WC run on cubic Sr2TiSnO6 (Fm-3m) finished: volume per atom = 13 Å³ per atom
PET-OMat-S (machine-learned potential) run on rhombohedral Ga4N3P (R3m) finished: volume per atom = 14 Å³ per atom
r2SCAN run on trigonal BaMgInGa3 (P3m1) finished: volume per atom = 25 Å³ per atom
PET-MAD-S 1.6 (machine-learned potential) run on tetragonal CaRuB (P4/nmm) finished: volume per atom = 20 Å³ per atom